Simulation summary

| crystal | space group | theory | result |
|---|---|---|---|
| Li2Pd3Ge | P-3m1 | DFT-r2SCAN | average Bader volume of Li 3.0 Å3; average Bader volume of Pd 20.0 Å3; average Bader volume of Ge 14.2 Å3 |
| monoclinic GeCl2 | C2/c, monoclinic | r²SCAN+rVV10 shifted to the HSE06 gap | photon energy at which the direct absorption coefficient reaches 1 μm⁻¹ 3.53 eV; computed offset of the absorption onset above the band gap 0.57 eV; photon energy at which the direct absorption coefficient reaches 10 μm⁻¹ 3.95 eV; direct-transition absorption coefficient α(589 nm) 0.00 per μm; theoretical maximum power conversion efficiency of a 0.5 μm thick solar cell from direct absorption 1.4 % |